Calculated properties

1. rhombohedral CrSb3S8 [R-3m]: mBEEF net magnetic moment μ 0.16 μB/atom
2. trigonal Sn2NiF6 [P-3], two-dimensional crystal, 1 layer: TASK net magnetic moment μ 0.22 μB/atom
3. monoclinic VCrCl4I2 [C2/m]: r2SCAN+rVV10 (remark: not the ground state) net magnetic moment μ 0.62 μB/atom
4. tetragonal CaMnFeSi2(100) surface [I-4m2], 3.8 Å film: hybrid DFT (HSE06) (remark: doubtful) net magnetic moment μ 1.24 μB/atom
5. monoclinic In2MnZr2S6(010) surface [C2/m], 10.9 Å film: DFT (r2SCAN) (remark: not the ground state) net magnetic moment μ 0.45 μB/atom
6. cubic CrRuIrGa(110) surface [F-43m], 6.3 Å film: BEEF-vdW (remark: not the ground state) net magnetic moment μ 0.52 μB/atom
7. cubic MnCu3Te4 [P-43m]: WC net magnetic moment μ 0.34 μB/atom
8. ScFeSi [P4/nmm], (100) surface, 9.7 Å film: rMS-RPBEl net magnetic moment μ 0.20 μB/atom
9. rhombohedral Co2Pd2Ni(11-20) surface [R3m], 5.2 Å film: hybrid DFT (HSE06) (remark: doubtful: the run may have ended in a false, metastable or unconverged electronic or spin state) net magnetic moment μ 1.07 μB/atom
10. tetragonal V2Pd(100) surface [P4/nmm], 5.9 Å film: DFT (PBEsol) net magnetic moment μ 0.40 μB/atom
11. Co2B [I4/mmm]: DFT (r2SCAN) net magnetic moment μ 0.70 μB/atom; vs experiment: Co2B (Al2Cu type, I4/mcm): saturation moment per atom 0.507 μB (bulk magnetic measurements)
12. tetragonal MnPd3Ga2(110) surface [P4/mmm], 8.9 Å film: DFT (PBEsol) net magnetic moment μ 0.71 μB/atom
13. CrPt5, (010) film, about 12 Å thick, with Ni for the outermost Pt: DFT (r2SCAN) net magnetic moment μ 0.88 μB/atom
14. trigonal SrFe2O6 [P-31m]: DFT (r2SCAN) net magnetic moment μ 0.67 μB/atom
15. cubic neptunium(IV) oxide(110) surface [Fm-3m], 5.6 Å film: PBEsol+U net magnetic moment μ 1.00 μB/atom
16. TiMnRhGe, (110) film, about 13 Å thick: DFT (PBEsol) net magnetic moment μ 0.19 μB/atom
17. tetragonal MnAu4Zn3 [P4/mmm]: DFT (PBEsol) (remark: not the ground state) net magnetic moment μ 0.50 μB/atom
18. hexagonal FePt2(10-10) surface [P-62m], 19.1 Å film: DFT (PBEsol) net magnetic moment μ 1.28 μB/atom
19. monoclinic Ti2Pt3Zn(100) surface [C2/m], 8.2 Å film: DFT (r2SCAN) net magnetic moment μ 0.10 μB/atom
20. tetragonal CaPdMnGe2(100) surface [I-4m2], 8.3 Å film: MS0 net magnetic moment μ 0.74 μB/atom
21. Fe5Ir [Cmmm], (010) surface, 17.3 Å film: hybrid DFT (HSE06) net magnetic moment μ 2.69 μB/atom
22. hcp nickel(11-20) surface [P63/mmc], 6.1 Å film: DFT (PBEsol) net magnetic moment μ 0.73 μB/atom
23. trigonal CoPdNi4(11-20) surface [P3m1], 3.8 Å film: hybrid DFT (HSE06) (remark: doubtful: the run may have ended in a false, metastable or unconverged electronic or spin state) net magnetic moment μ 1.07 μB/atom
24. trigonal TlCoBiCl6(11-20) surface [P312], 6.7 Å film: hybrid DFT (HSE06) net magnetic moment μ 0.33 μB/atom
25. rhombohedral Cr3W3Pt2 [R32]: hybrid DFT (HSE06) net magnetic moment μ 0.76 μB/atom
26. cubic Sr2FeRuO6 [Fm-3m]: WC net magnetic moment μ 0.62 μB/atom
27. tetragonal Tl2MnCl2Br4 [I4/mmm]: r2SCAN+rVV10 net magnetic moment μ 0.33 μB/atom
28. trigonal Co3AuSn2 [P-3m1]: DFT (r2SCAN) net magnetic moment μ 0.54 μB/atom
29. trigonal FeCoNi2(11-20) surface [P-3m1], 6.2 Å film: DFT (PBEsol) net magnetic moment μ 1.46 μB/atom
30. D019 Ni3In(0001) surface, 4.2 Å film: DFT (r2SCAN) net magnetic moment μ 0.37 μB/atom
31. Rh7Co2 [P-31m]: hybrid DFT (HSE06) (remark: not the ground state) net magnetic moment μ 1.28 μB/atom
32. rhombohedral FeRh4Si2(10-11) surface [R-3m], 3.5 Å film: rMS-RPBEl net magnetic moment μ 0.69 μB/atom